Calculated properties

Sn$_2$SSe, 2D slab, +1.6% in-plane uniaxial strain perpendicular to the shortest lattice vector by HSE06@PBE → ionization potential 4.67 eV
BiSbSeTe$_2$, 2D slab by PBE (remark: doubtful) → ionization potential 5.26 eV